GaAlTe3 (space group Cmc21) by r2SCAN+D3(BJ) → mass per unit volume 5.443 g/cm³, average nearest-neighbour interatomic distance 2.631 Å, lattice parameter a 4.106 Å, unit-cell parameter b 21.20 Å, c 6.722 Å, mean distance d_avg of the 6 nearest atoms from the Al site 2.818 Å
SrLiAs (space group P4/nmm) by r2SCAN → mass per unit volume 4.019 g/cm³, average nearest-neighbour interatomic distance 2.864 Å, lattice parameter a 4.475 Å, c 6.993 Å, mean distance d_avg of the 4 nearest atoms from the As site 2.710 Å
Bi2Se2Te (space group R3m) by r2SCAN+D3(BJ) → mass per unit volume 7.579 g/cm³, average nearest-neighbour interatomic distance 2.972 Å, lattice parameter a 4.222 Å, c 29.95 Å, smallest separation between any bismuth atom and another atom 2.874 Å [observed: Bi2Se2Te (skippenite, R-3m): density 7.94 g/cm³ (calculated from X-ray cell)]
ordered MnS0.75Se0.25 (space group Cm) by r2SCAN (remark: not the ground state) → mass per unit volume 3.514 g/cm³, average nearest-neighbour interatomic distance 2.455 Å, lattice parameter a 13.41 Å, unit-cell parameter b 4.040 Å, c 6.998 Å, angle β between the conventional lattice vectors a and c 100.1 °
ordered Mg0.5Hg0.5S (space group Pmc21) by r2SCAN → mass per unit volume 4.943 g/cm³, average nearest-neighbour interatomic distance 2.477 Å, lattice parameter a 4.116 Å, unit-cell parameter b 7.053 Å, c 6.689 Å, smallest separation between any mercury atom and another atom 2.569 Å
CuCsC2 (space group P4/mmm) by HSE06 → mass per unit volume 3.158 g/cm³, average nearest-neighbour interatomic distance 1.954 Å, lattice parameter a 4.838 Å, c 4.953 Å, mean distance d_avg of the 2 nearest atoms from the Cu site 1.856 Å
LaMgPd2Zn (space group I-4m2) by r2SCAN → mass per unit volume 7.239 g/cm³, average nearest-neighbour interatomic distance 2.753 Å, lattice parameter a 4.073 Å, c 12.21 Å, mean distance d_avg of the 16 nearest atoms from the La site 3.428 Å
SnLiCsBr6 (space group P312) by HSE06 → mass per unit volume 3.511 g/cm³, average nearest-neighbour interatomic distance 2.752 Å, lattice parameter a 7.008 Å, c 8.207 Å, average nearest-neighbor distance around Br (CN = 2) 2.689 Å